Computed values

Lead-site antimony (Sb_{Pb}) in BaPbHf2O6 [Amm2, #38] (substitution level 1/4) was studied in DFT (PBEsol), where its total spin moment per cell equals 1 μ_B and its max. atomic spin moment m_s equals 0.165 μ_B.